Computed values

ωB97M-V//ωB97X-D3(BJ) predicts that the gas-phase dissociative ionization e⁻ + Pt(MeCp)Me2 → Pt(MeCp)Me⁺ + CH3 + 2 e⁻ (remark: not checked against measurements) has a thermochemical threshold energy at 0 K of 9.41 eV.
B2GP-PLYP-D3(BJ)//ωB97X-D3(BJ) gives F⁻ production by DEA to gas-phase TeF₂ with TeF as the neutral fragment (remark: not checked against measurements) a thermochemical threshold energy at 0 K of 0.23 eV.
CCSD(T)//ωB97X-D3(BJ) predicts that TaCl₂⁻ formation by electron attachment to gas-phase TaHCl₂ with loss of a neutral hydrogen atom (remark: not checked against measurements; a ground state's spin is unsure) has a thermochemical threshold energy at 0 K of 1.43 eV.
ωB97M-V//ωB97X-D3(BJ) predicts that the gas-phase dissociative electron attachment e⁻ + YHEt2 → YEt2⁻ (rearranged) + H (remark: not checked against measurements) has a thermochemical threshold energy at 0 K of 2.42 eV.